Simulation summary

At the r2SCAN-D4/SMD//B3LYP-D4 level, the aqueous cleavage of the Si-O bond of Si(OH)2F-OH by HO2⁻ (keeping its O-O bond) (with 3 extra explicit water molecules and 1 M etchant, via an associative route) (remark: this method missed its lab check) shows a Gibbs free energy of association of the separated reactants into the reactant complex at 25 °C of -24.9 kJ mol⁻¹, a ΔG of TS1 for Si-O bond formation at 25 °C with respect to the separate reactants of 3.1 kJ mol⁻¹, a free energy of the adduct intermediate relative to the isolated reactants at 25 °C of -21.7 kJ mol⁻¹, a ΔG_TS2 (Si-O breaking + H transfer, T = 25 °C, relative to the free reactants) of 29.7 kJ mol⁻¹ and a relative free energy of the product complex (PC) at 25 °C, with the sum of the isolated reactants set to zero of -9.0 kJ mol⁻¹.